DFT results

compound  system  method  remark  energy change from the stoichiometric interface (relative to F2 at 0 K, uncorrected) [eV per F added]
short-circuited RuAl(110)/Hf₀.₅Zr₀.₅O₂(001)/RuAl(110) capacitor with a ferroelectric Pca2_1 film  8 cation planes thick, ordered alloy, CsCl-type RuAl strained to the film, abrupt single-domain model, polarization referenced to cubic fluorite, 1/2 F added per outermost cation at the top interface, P pointing toward the top interface  LDA on r2SCAN+rVV10 geometries  not checked against measurements; includes any change in the interface's reconstruction  -4.33
a shorted capacitor of wurtzite Al0.67Sc0.33N (0001) between Ti-ended TiN(111) electrodes  8 cation planes thick, ordered alloy with zigzag chains of the rarer cation, rock-salt TiN strained to fit the film, single domain, with 1/3 F added for each outermost cation at its top interface, polarized away from the top interface  PBEsol on r2SCAN+rVV10 geometries  not checked against measurements; the electrode is strained by up to 5.6%; an interface reacted; includes any change in the interface's reconstruction  -3.31